Computed values

KNa₂CrO₄ (space group I-42m, no. 121) by HISS => largest local spin magnetic moment μ_spin 0.853 μ_B
Sn₃Ge₂SiN₈ (space group R3m, no. 160), neutral N vacancy (V_N) (site 3 of 4), calculated in a cell of 56 atoms by HISS => largest local spin magnetic moment μ_spin 0.128 μ_B
Mo₂SSe₂Te (space group P3m1, no. 156), neutral Mo vacancy (V_Mo) (next to 3 S and 3 Se), calculated in a cell of 24 atoms by r2SCAN+rVV10 => largest local spin magnetic moment μ_spin 0.301 μ_B
K₂SrBe₂F₈ (space group R-3m, no. 166), Ga incorporated on the Be sublattice (Ga_Be), 1/8 substitution by r2SCAN-L (remark: doubtful: differences from other cells or methods may come from unequal k-meshes, smearings or other settings) => largest local spin magnetic moment μ_spin 0.379 μ_B